Simulation summary

PBE0-D3(BJ) run on gaseous Nb(NtBu)(NMe2)3 finished: d_min(Nb-N), central atom to ligand = 1.755 Å, maximum Nb-N distance between the central atom and its ligands = 2.001 Å, IAO atomic charge at the Nb centre = 1.36 e, q_Bader(Nb), central atom = 2.41 e
GGA-PBEsol run on cubic diamond (C), potassium at an interstitial site, minimum-energy geometry along the jump path (remark: a doubtful electronic state; the same calculation in r2SCAN missed its lab check) finished: ΔV_rel (q = +1, E_F = E_V) = 17.9 Å³, relaxation volume ΔV_rel of the +1 charge state, Fermi energy at the conduction band edge = 18.7 Å³
a mean-field microkinetic model on r²SCAN+rVV10//rev-vdW-DF2 (worse than guessing on published processes) run on molybdenum thermal ALD on the Mo(110) surface by alternating MoF5 and (CH3)3CNH2 pulses, doses: 10 Pa for 2 s then 100 Pa for 10 s, with 5 s purges (remark: this model missed its lab check; unlimited, CVD-like growth from an endless supply of gas; the outcome rests on a by-product's vapour pressure, which is very unsure) finished: net Mo loading per cycle at T = 200 °C = 0.71 atoms/nm²
PBEsol on rescaled r²SCAN geometries run on IrAl (space group Pm-3m, cubic), free-standing (100) slab, 0.75 nm thick,, atomic layers: 5, termination: Al on both faces (remark: this method missed its lab check on elements' work functions) finished: electron work function = 4.26 eV